DFT results

| crystal | symmetry | case | theory | result | expt. |
|---|---|---|---|---|---|
| Ba4GaTe5 | C2/m, #12 | - | r2SCAN meta-GGA | ΔH_f -1.74 eV per atom | - |
| scheelite-type CaMoO4 | I4_1/a, #88 | - | r2SCAN+U | ΔH_f -2.66 eV per atom | formation enthalpy -1541.4 kJ/mol (single crystal, 298 K) |
| TbHO | Pnma, #62 | - | r2SCAN meta-GGA | crystal density 7.67 g/cm3; E_compound − E_competing phases -32 meV per atom | - |
| NaSiBO4 | I-4, #82 | no spin | r2SCAN meta-GGA | incompressibility 103 GPa | - |
| TlSbO3 | P-31c, #163 | - | r2SCAN+rVV10 | ΔH_f -1.43 eV per atom | - |
| LuRu3C | Pm-3m, #221 | - | r2SCAN meta-GGA | mean atomic volume 13.8 Å3/atom | - |
| LaV2B6 | Immm, #71 | - | DFT (PBE) | incompressibility 213 GPa | - |
| MgCdSn | P6_3mc, #186 | - | r2SCAN meta-GGA | mean atomic volume 24.6 Å3/atom | - |
| Bi2NpO6Cl | P-3, #147 | no spin | r2SCAN+rVV10 | ΔH_f -1.79 eV per atom | - |
| NbKrIBr4 | P-1, #2 | - | r2SCAN+rVV10 | mean atomic volume 34.1 Å3/atom | - |
| Ra2MnO4 | Imm2, #44 | - | r2SCAN+rVV10 | magnetic moment per atom 0.00 μ_B/atom | - |
| Cs2AgTaS4 | Fddd, #70 | - | HSEsol | calculated E_g^dir 3.62 eV; calculated band gap including spin-orbit coupling 3.44 eV; crystal density 4.43 g/cm3; E_compound − E_competing phases -15 meV per atom | - |